Computed values

Al2Ti8C3NO2 in Cm by HSE06 -> density of states N(E) averaged over approximately EF ± 0.4 eV 0.215 states/eV per atom
Ag6Au2Mn in C2/m, (001) facet, 18.1 Å slab by EV93 -> electron work function 3.7 eV
Pt4AuZn10 in C2/m, neutral Zn interstitial, 45-atom cell, from the pure elements by vdW-DF-cx (remark: doubtful: it includes the strain energy of another functional's geometry) -> formation energy E_f -1.4 eV
Ga2SeTe2 in Cc, As replacing Se, substituted fraction x = 1/6 by LDA -> net spin magnetic moment per cell 1 μB, largest atomic spin magnetic moment 0.739 μB
Au4HfMg3 in P4/mmm, Cd replacing Mg (site 1 of 2), substituted fraction x = 1/12 by MACE-MPA-0 (machine-learned potential) -> ΔE_sub 0.8 eV
Ni2BaSi in P6_3/mmc, (10-10) facet, 13.9 Å slab by r2SCAN+rVV10 -> electron work function 3.0 eV
Ta4Mo3 in C2/m by PBEsol+DMFT -> calculated band gap 0.0 eV
Ni8V in I4/mmm, (110) facet, 10.4 Å slab by PBEsol -> magnetization M 0.2 μB/atom